DFT results

crystal, symmetry, system, method, remark, result
the reaction MoOCl3* → MoOCl2* + Cl* on Mo(321), -, -, rev-vdW-DF2, "this method missed its lab check; it probably has a faster way to split; no saddle, as the path falls straight to the products", energy of the proposed path's top above the adsorbed reactant 0.01 eV; energy of the proposed path's top relative to the gas-phase reactant -6.44 eV
a-In-Ga-O (cation ratio In:Ga = 2:1), -, "Ga atom (bonded to 4 O; 3.29 Å from the defect) at interstitial H (charge -1; as H on metal; nearest metals Ga at 1.8 Å, In at 1.8 Å, In at 2.9 Å, Ga at 3.0 Å and Ga at 3.3 Å)", DFT (r2SCAN), such values missed their lab check; a learned potential made the glass; usually not the lowest form at this charge, quadrupole coupling C_Q of ⁷¹Ga 22.5 MHz; field-gradient asymmetry η 0.44
"amorphous mixed oxide of indium, gallium and zinc in the atomic proportions 3:1:2", -, "O atom (neighbours Zn at 1.93 Å (which has 5 O), In at 2.10 Å (6 O), In at 2.16 Å (5 O), In at 2.21 Å (5 O)), quenched, defect-free, sample ID 3, 1 eV broadening applied, energy calibrant: measured ZnO peak", r2SCAN with a full core hole, not checked against measurements; a learned potential made the glass, peak cross-section of the O K-edge absorption (1st of 4 peaks) 0.98 Mb; peak cross-section of the O K-edge absorption (2nd of 4 peaks) 0.81 Mb; peak cross-section of the O K-edge absorption (3rd of 4 peaks) 0.62 Mb; peak cross-section of the O K-edge absorption (4th of 4 peaks) 0.49 Mb
a-In-Ga-O (cation ratio In:Ga = 1:1), -, "O atom (bonded to 3 Ga at 1.87 to 2.18 Å), defect-free, melt-quenched sample 2", LAK on r2SCAN geometries, such values missed their lab check; a learned potential made the glass, quadrupole coupling C_Q of ¹⁷O 6.26 MHz
beta-Ga2O3, -, "chromium incorporated on the gallium sublattice, charge +1, spin 1, on the Ga site with 6 O at a mean 2.00 Å, about Cs symmetry, nucleus: Cr with 6 O at 1.85 to 2.02 Å, part of the defect and with the most spin", hybrid DFT (HSE06), -, net spin on the atom (in its Voronoi cell) 2.016 electrons; net s spin on the atom (in its PAW sphere) 0.020 electrons; net p spin on the atom (in its PAW sphere) 0.023 electrons; net d spin on the atom (in its PAW sphere) 2.000 electrons
the gas-phase dissociative ionization e⁻ + CH2BrI → CH2I⁺ + Br + 2 e⁻, -, -, ωB97M-V//ωB97X-D3(BJ), -, thermochemical threshold energy at 0 K 11.05 eV
InGaZnO4 (amorphous), -, "In atom (bonded to 4 O; 3.09 Å from the defect) at interstitial H (charge +1; as a hydroxyl; nearest metals Ga at 2.5 Å, In at 2.7 Å, In at 2.8 Å, Ga at 3.1 Å and In at 3.1 Å)", LAK on r2SCAN geometries, "such values missed their lab check, which had only other elements; a learned potential made the glass", quadrupole coupling C_Q of ¹¹⁵In -146 MHz
the reaction HI* → H* + I* on Si-terminated TiSi(210) (axes b < c < a), -, -, harmonic transition-state theory on rev-vdW-DF2, this method missed its lab check on barriers; the saddle is mainly another motion than the bond's breaking, "log10 of the forward rate constant in s⁻¹ (200 °C) 11.9; log10 of the forward rate constant in s⁻¹ (300 °C) 12.1; log10 of the forward rate constant in s⁻¹ (400 °C) 12.3; log10 of the backward rate constant in s⁻¹ (300 °C, per site at unit coverages) 2.5; log10 of the reaction probability per collision from the gas (300 °C) 0.0"
"aqueous Si(OSiH3)(OH)F-OSiH3 + HF reaction (Si–O cleavage, SiO2 cluster model)", -, "extra explicit waters: 3, etchant: 1 M, mechanism: associative", ωB97M-V/SMD//B3LYP-D4, this method missed its lab check, electronic energy of the product complex relative to the separated reactants -36.1 kJ/mol
wurtzite GaN with In on 16.7% of the cation sites, -, "(0001) film at -2% biaxial strain, one quasi-random Ga40In8N48 cell, single domain", DFT (r2SCAN), the same calculation in r2SCAN+rVV10 missed its lab check, "piezoelectric constant d33,f of a clamped film (along its normal) 1.50 pm/V"
step in which adsorbed C2H5 and adsorbed O react to give adsorbed C2H4 and adsorbed OH on Rh(211), -, -, RPBE//rev-vdW-DF2, -, activation barrier from the separately adsorbed reactants 1.35 eV
elementary step SiH2N(C(CH3)(NCH3))(CH3)* → SiHN(C(CH3)(NCH3))(CH3)* + H* on the (111) surface of nickel, -, -, RPBE//rev-vdW-DF2, -, activation barrier from the adsorbed reactant 0.46 eV
"(2,4-dimethylpentadienyl)(ethylcyclopentadienyl)ruthenium adsorbed on bare Cu(111)", -, "coverage 0.67 per nm², intact", r2SCAN+rVV10, -, net Bader charge on the adsorbate 0.06 e; work function change on adsorption -1.17 eV
zinc-blende ZnSe, F-43m, interstitial Mg, DD-RSH-CAM, a further charge may be stable; a lower state may be missing; this method missed its lab check, highest stable charge 2 e; lowest stable charge 0.00 e
gas-phase reaction Li(NEt2) → Li + NEt2, -, -, a collision-limit estimate on ωB97M-V//PBE0-D3(BJ), not checked against measurements, log10 of an upper bound on the high-pressure rate constant in s⁻¹ (200 °C) -11.2; log10 of an upper bound on the high-pressure rate constant in s⁻¹ (300 °C) -6.4; log10 of an upper bound on the high-pressure rate constant in s⁻¹ (400 °C) -3.0
solid YF3, Pnma, etch reaction YF3(s) + 3 Hhfac(g) → Y(hfac)3(g) + 3 HF(g), RPBE//r2SCAN+rVV10, only r2SCAN+rVV10 has a lab check's verdict, overall reaction energy per atom removed 1.60 eV